Crystal, Case, Functional, Remark, "E(+6/+4) − E_V, with E_V of amorphous In₃GaZn₂O₈ [eV]"
C_O defect near the interface between amorphous Al₂O₃ and the amorphous In₃GaZn₂O₈ beneath it, 0.3 Å into the a-Al₂O₃ from interface 1, TASK, one site in one model; includes a wider rearrangement of the stack; an unsure charge correction; the same calculation in HSE06 missed its lab check, 1.68